Formula	System	Method	Remark	E$_f$ + E$_m$ (lowest formation energy, long-range migration barrier), q = +1 [eV]
low-density amorphous InGaZnO$_4$ (mass density 5.53 g/cm³) containing an H_i defect	N = 168 atoms, sample 4, E$_F$ − E$_{CBM}$ = 0, with respect to ½H$_2$	HSE06	a learned potential made the glass; the activation energy is too high, to judge by measurements; corrected for the glass's own relaxation	0.32